Crystal & Case & Theory & Remark & q(E$_F$ = E$_{VBM}$), a-InGaZnO$_4$ [e] & Stable charge state with the Fermi level at the conduction band minimum of a-InGaZnO$_4$ [e] \\
\hline
Zn on Al's site near the interface of amorphous Al2O3 on amorphous InGaZnO4 & 2.0 Å into the amorphous Al2O3 from interface 2, at a site bonded to 4 O & TASK & one site in one model; shallow levels aren't counted & 0.00 & -1 \\
gallium substituting for silicon near the interface of amorphous SiO$_2$ on amorphous InGaZnO$_4$, model 2 & at a depth of 5.7 Å in amorphous SiO$_2$ from interface 1, 4-fold coordinated by O & HSE06 & one site in one model; shallow levels aren't counted & 0.00 & -1 \\
V_Ga decorated with H near the a-HfO$_2$/a-InGaZnO$_4$ interface & within non-crystalline InGaZnO$_4$, 1.0 Å from interface no. 1 & HISS & one site in one model; shallow levels aren't counted; the defect moves or rebonds away from this site; includes a wider rearrangement of the stack; a broken-symmetry spin state; its depth differs with its charge & 4 & -2 \\